When monoclinic Ca₃N₆Np₂Pu (space group C2/m, monoclinic) is calculated with DFT-r2SCAN, the average net Bader charge per Ca atom is 1.45 e, the average net Bader charge per Np atom is 2.05 e, the average net Bader charge per Pu atom is 1.92 e and the average net Bader charge per N atom is -1.73 e.